Q: What does r²SCAN shifted to the HSE06 gap give for CuCo2FeCr8S16 [R3m]?
A: The static refractive index n(0) is 3.31, the ε_∞ is 11.0, the refractive index at 589 nm is 3.20, the zero-frequency electronic birefringence Δn(0) is 0.035, the double refraction for 589 nm light is 0.415 and the direct absorption onset at α = 1 μm⁻¹ is 1.37 eV.

Q: What does r²SCAN shifted to the HSE06 gap give for Mg₃CaCs₄F₁₂ [R3̄m]?
A: The static refractive index n(0) is 1.49, the ε_∞ is 2.21, the refractive index at 589 nm is 1.50, the zero-frequency electronic birefringence Δn(0) is 0.003, the double refraction for 589 nm light is 0.003 and the Abbe number is 96.

Task: estimate the r²SCAN shifted to the HSE06 gap result for Li4PbPdO6 [C2].
Answer: static refractive index n(0) 2.22, ε_∞ 4.91, refractive index at 589 nm 2.32, zero-frequency electronic birefringence Δn(0) 0.113, double refraction for 589 nm light 0.131 and Abbe number 16

Task: estimate the r²SCAN shifted to the HSE06 gap result for KAg2Be2F7 [R32].
Answer: static refractive index n(0) 1.50, ε_∞ 2.26, refractive index at 589 nm 1.52, zero-frequency electronic birefringence Δn(0) 0.023, double refraction for 589 nm light 0.025 and Abbe number 52